BaCu2GeS3Se (space group P1), +2% biaxial strain in the (100) plane, other dimensions held by r²SCAN0 -> computed smallest direct gap 2.927 eV
IrNi (space group Pm-3m), in the unit cell of IrAl by vdW-DF2 -> density of states within about 0.2 eV of the Fermi level 1.657 states/eV per atom, mean Fermi velocity 3.288 10⁵ m/s, largest spin moment on one atom 0.000 μB
TaWNb (space group Amm2) by DFT (PBEsol) (remark: without LO-TO splitting) -> highest zone-center phonon frequency 232 cm-1
Cu3In (space group I4/mmm) by r²SCAN+rVV10 -> density of states within about 0.2 eV of the Fermi level 0.262 states/eV per atom, mean Fermi velocity 12.90 10⁵ m/s
Rb4RuO4 (space group C2/m), +3.38% [100]/[010] shear strain by SCAN+rVV10 -> net magnetic moment 0.22 μB/atom
CaO3 (space group Aea2) by DFT (r2SCAN) -> hole mass (harmonic mean over directions) 1.984 m_e
SbNO (space group Cc), biaxially strained by +1% in the (001) plane by rev-vdW-DF2 -> volume 19.8 Å³/atom
BaMgO2 (space group P4/mmm) by MACE-MPA-0 (machine-learned potential) (remark: doubtful: the cell and its end members may not have kept one structure) -> energy of mixing from MgO and BaO in the Fm-3m structure 596.9 meV/atom
Li2AuI (space group Fm-3m) by DFT (PBEsol) -> elastic constant C11 75.41 GPa, elastic constant C12 6.27 GPa, elastic constant C44 -0.72 GPa
Sc2NiAg (space group Fm-3m) by PET-OMat-S (machine-learned potential) -> shear modulus (Hill average) 26.87 GPa, Young's modulus (Hill average) 73.45 GPa, elastic constant C11 115.6 GPa, elastic constant C12 80.19 GPa, elastic constant C44 35.54 GPa, Poisson's ratio (Hill average) 0.367
SrCa2As2 (space group P-3m1) by DFT-LDA -> lowest optical phonon at the zone centre (negative if imaginary) 99.15 cm⁻¹
Ca4As2ClI (space group R-3m) by DFT (PBEsol) -> elastic constant C13 20.00 GPa, elastic constant C33 49.50 GPa, elastic constant C44 19.10 GPa, Poisson's ratio (Hill average) 0.252, longitudinal speed of sound in a polycrystal 4.189 km/s, transverse speed of sound in a polycrystal 2.412 km/s